Within r2SCAN + SOC, RhPd₂Pt₉ (space group #123) is found to have a local orbital moment on Rh for spin quantisation along the c axis of 0.005 Bohr magnetons, a local orbital moment on Pd for spin quantisation along the c axis of -0.012 Bohr magnetons, an orbital moment per Rh atom (M ∥ a) of 0.026 Bohr magnetons and an orbital moment per Pd atom (M ∥ a) of -0.020 Bohr magnetons.